Sn₂ZnF₆ in No. 12 / r²SCAN+rVV10 / average Zn Bader charge 1.50 e / average Sn Bader charge 1.63 e / average F Bader charge -0.79 e
YRuGa4 in P21/m / r2SCAN / average Y Bader charge 1.62 e / average Ru Bader charge -0.97 e / average Ga Bader charge -0.16 e
Ir₃NiHf₈ in No. 21 / r2SCAN / average Hf Bader charge 1.13 e / average Ni Bader charge -1.61 e / average Ir Bader charge -2.48 e
Y6Cu2In in Immm / r2SCAN / average Y Bader charge 1.09 e / average Cu Bader charge -2.03 e / average In Bader charge -2.49 e
Mg₁₀TiSnO₂₀B₄ in No. 12 / r2SCAN / average Mg Bader charge 1.76 e / average Ti Bader charge 2.35 e / average Sn Bader charge 2.54 e / average B Bader charge 2.41 e / average O Bader charge -1.61 e
V4AuZnC2 in P-6m2 / r2SCAN / average V Bader charge 1.27 e / average Au Bader charge -0.85 e / average Zn Bader charge -0.55 e / average C Bader charge -1.83 e
AuPd₁₄Zr in No. 123 / r2SCAN / average Zr Bader charge 1.83 e / average Pd Bader charge -0.12 e / average Au Bader charge -0.16 e
Al₅PtCe in No. 123 / r2SCAN / average Ce Bader charge 0.88 e / average Pt Bader charge -4.53 e / average Al Bader charge 0.73 e
Cu₇As in No. 59 / r²SCAN+rVV10 / average Cu Bader charge 0.02 e / average As Bader charge -0.16 e
Pt₂Pd₉Rh in No. 123 / r2SCAN / average Rh Bader charge 0.13 e / average Pd Bader charge 0.04 e / average Pt Bader charge -0.24 e
Zn₆Ag₅Pd in No. 71 / r2SCAN / average Pd Bader charge -0.62 e / average Ag Bader charge -0.28 e / average Zn Bader charge 0.34 e
Mg₂YAs₂ in No. 164 / r2SCAN / average Y Bader charge 1.67 e / average Mg Bader charge 1.59 e / average As Bader charge -2.43 e